Calculated properties

[RPBE] Sn₂Cu₃Ni₃ in Pmm2, +1.2% axial strain in the [001] direction: calculated band gap = 0.0 eV
[PBEsol0] sodium magnesium trifluoride in Pnma, (001) plane strained biaxially by +2.25%: calculated band gap = 9.8 eV
[HSE] TiZrS₄ in P3̄m1, +2.4% (0001) biaxial strain, out-of-plane dimension fixed (remark: doubtful: the step to a band edge, which was taken from another method's bands, may not hold here): calculated band gap = 0.9 eV
[HSE06@PBE] Al₂GaIn₂P₅ in Cm: calculated band gap = 2.2 eV
[GGA-PBE] SnCd₅ in R32: calculated band gap = 0.0 eV
[r2SCAN+SOC] HgCdSeTe in Pmm2, -4.5% biaxial strain in the (010) plane, other dimensions held (remark: doubtful: the gap is so narrow that the bands may be crossed or inverted): calculated band gap = 0.1 eV
[r²SCAN] KNaAl2Te4 in I422, +1.5% uniaxial strain along [001]: calculated band gap = 2.0 eV
[HSE06@PBE] Zn₃SSeTe in P3m1: calculated band gap = 1.1 eV